Calculated properties

Task: estimate the r²SCAN+rVV10 result for triclinic C12H13ClN2OS in P-1, No. 2.
Answer: principal component of the electric field gradient at the oxygen site -15.7 ×10²¹ V/m², quadrupole asymmetry parameter for oxygen 0.07, magnitude of CQ(O) 9.69 MHz, highest pure quadrupole resonance frequency of oxygen 2.90 MHz, principal component of the electric field gradient at the sulfur site 19.9 ×10²¹ V/m² and quadrupole asymmetry parameter for sulfur 0.80

Task: estimate the r²SCAN+rVV10 result for monoclinic ReCsBr6 in C2/c, No. 15.
Answer: NN Re–Br separation 2.48 Å and NN Cs–Br separation 3.66 Å

Q: What does DFT-r2SCAN give for Ba6Y2PtRu3O18 in P3m1?
A: The magnetic moment per atom is 0.00 Bohr magnetons per atom.

Task: estimate the r²SCAN+rVV10 shifted to the HSE06 gap result for triclinic C12H5Cl2N5O7 in P-1, No. 2.
Answer: n(589 nm) at 62° from the a axis 1.68, n(589 nm) at 29° from the a axis 2.08 and principal index of refraction at λ = 589 nm with vibration direction 28° from c 2.42

Task: estimate the r²SCAN+rVV10 result for tetragonal LaSrSe2 in P4/mmm, No. 123.
Answer: interband ε2 averaged over 800–2500 nm 0.65

Q: What does DFT-r2SCAN give for orthorhombic Zn5Ag in Amm2, No. 38?
A: The atomic volume is 14.6 Å^3/atom.

Task: estimate the r²SCAN+U shifted to the HSE06 gap result for orthorhombic ordered Hg0.5Zn0.5NiF4 in Cmmm, No. 65.
Answer: long-wavelength index of refraction 1.59, high-frequency dielectric constant ε∞ 2.53, refractive index at a wavelength of 589 nm 1.61, long-wavelength birefringence 0.028, 589 nm birefringence 0.029 and Vd 49

Q: What does DFT-r2SCAN give for ScIrPtZn in F-43m?
A: The N_3d(EF) of Sc in states/(eV·Sc atom) is 0.19, the N_5d(EF) of Ir in states/(eV·Ir atom) is 0.21, the N_5d(EF) of Pt in states/(eV·Pt atom) is 0.23 and the N_3d(EF) of Zn in states/(eV·Zn atom) is 0.005.

Q: What does DFT-r2SCAN give for Ca2LaNi4Ga2 in C2/m?
A: The occupation n_5d per La atom is 2.2, the occupied La 5d band center relative to the Fermi level is -2.47 eV, the occupation n_4f per La atom is 0.2, the occupied La 4f band center relative to the Fermi level is -1.72 eV, the occupation n_3d per Ni atom is 8.9 and the occupied Ni 3d band center relative to the Fermi level is -1.76 eV.

Q: What does DFT-r2SCAN give for Hf3Co2RhAl3 in P-62m?
A: The magnetic moment per atom is 0.00 Bohr magnetons per atom.

Task: estimate the DFT-r2SCAN result for monoclinic PdNi3Ge4 in Pm, No. 6.
Answer: CIE 1976 lightness 79, CIE a* 0.00, CIE 1976 b* coordinate 5 and chroma C* 5

Q: What does DFT-HSE06 give for tetragonal Bi2Sr4O in I4/mmm, No. 139?
A: The calculated smallest valence-to-conduction band separation at the same k-point is 1.60 eV, the calculated Eg^SOC is 0.86 eV and the calculated lowest direct bandgap including spin-orbit interaction is 1.05 eV.

Q: What does r²SCAN+U+rVV10 give for orthorhombic PuCu3Rb4Cl12 in Fmmm, No. 69?
A: The occupied Pu 5f band center relative to the Fermi level is -1.87 eV, the occupation n_3p per Cl atom is 5.5 and the occupied Cl 3p band center relative to the Fermi level is -3.14 eV.

Task: estimate the r²SCAN+rVV10 shifted to the HSE06 gap result for triclinic C20H20Cl4CuN14 in P-1, No. 2.
Answer: direct absorption edge (α = 1 μm⁻¹) 3.30 eV, calculated absorption onset energy minus bandgap 0.43 eV, direct absorption edge (α = 10 μm⁻¹) 4.76 eV, α_direct at λ = 589 nm 0.00 per μm and ideal solar cell efficiency for a 0.5 μm thick absorber with direct absorption only 1.9 %

Q: What does DFT-r2SCAN give for orthorhombic Sr3B2N4 in Immm, No. 71?
A: The calculated band gap is 1.83 eV.

Task: estimate the r²SCAN+rVV10 shifted to the HSE06 gap result for monoclinic B4O5F2 in C2/m, No. 12.
Answer: principal index of refraction at λ = 589 nm with vibration direction 66° from c 1.41, n(589 nm) at 22° from the a axis 1.52 and refractive index at 589 nm for light polarized along b 1.56